Simulation summary

* NiAu [P4/nmm], (001) surface, 13.9 Å film: LDA work function 5.36 eV
* Y3PTe2, (10-10) film, about 11 Å thick (on the ordered crystal's own axes), with Se for the outermost Te: HSE06 work function 3.29 eV
* Al3RuNb2(10-10) surface [P63/mmc], 8.9 Å film: optB88-vdW work function 3.93 eV
* Ag6La5Sr(1 0 0) surface [Cmmm], 8.0 Å film: r²SCAN+SOC work function 2.88 eV
* Y2ScAu [Imm2], (100) surface, 3.6 Å film: PBEsol work function 3.03 eV
* SrAuGa2Sn [Imm2], (100) surface, 8.7 Å film: mBEEF work function 3.97 eV
* Dy2Pd2Cd [P4/mbm], (100) surface, 3.8 Å film: PBEsol work function 3.01 eV
* AuEuAs(11-20) surface [P63/mmc], 8.8 Å film: r2SCAN work function 3.45 eV